First-principles data

RbK2OsO4 (rubidium potassium osmium oxide) (I-4m2, no. 119), (1 0 0) surface, 12.7 Å thick by GGA-PBEsol -> surface energy 0.47 J/m²
UFeAs2 (uranium iron arsenide) (P4/nmm, no. 129), (1 0 0) surface, 3.9 Å thick by MACE-MPA-0 (machine-learned potential) -> surface energy 0.96 J/m²
Ti-Co compound TiCo (Cmcm, no. 63), (0 0 1) surface, 6.0 Å thick by LDA (remark: doubtful: it includes the strain energy of another functional's geometry) -> surface energy 2.64 J/m²
GdCu2Si2 (gadolinium copper silicide) (I4/mmm, no. 139), (1 0 0) surface, 5.9 Å thick by GGA-PBEsol -> surface energy 1.82 J/m²